Simulation summary

With DFT-r2SCAN, we obtain for ordered Rb1.5Li0.5O [#136] a net magnetic moment μ of 0.00 μ_B/atom. Calculations on SrMnO3 [Pm-3m] with DFT-r2SCAN yield a net magnetic moment μ of 0.00 μ_B/atom. Calculations on SrH2 [P6/mmm] with HSEsol yield a net magnetic moment μ of 0.00 μ_B/atom. With r2SCAN+rVV10, we obtain for BeMg2Pt [#194] a net magnetic moment μ of 0.00 μ_B/atom. Calculations on LiLa2TaO6 [R-3] with DFT-r2SCAN yield a net magnetic moment μ of 0.00 μ_B/atom. Calculations on CoCu2Be2 [I4/mmm] with DFT-PBE yield a net magnetic moment μ of 0.00 μ_B/atom. With DFT-PBE, we obtain for O4Rb2W [#227] a net magnetic moment μ of 0.00 μ_B/atom. With DFT-PBE, we obtain for NbOs [#221] a net magnetic moment μ of 0.00 μ_B/atom.